formula & system & theory & remark & core-level Cu 2p3/2 binding energy (from the Fermi level, calibrated to one measured line) [eV] & core-level Cu 2p3/2 binding-energy shift (relative to the substrate's own line) [eV] \\
\hline
adsorbate-free Cu (111) facet & surface Cu atom (bonded to 9 Cu, and to C of the adsorbate; 0.2 Å above the adsorbate-free surface's top heavy atom; one of 4 alike) beside intact adsorbed Co2(CO)8, adsorbed at an areal density of 1.14/nm² & PBEsol ΔSCF on r²SCAN+rVV10 geometries & its lab check passed, but had no case like this; at best metastable, as a reacted form is lower & 933.17 & 0.35 \\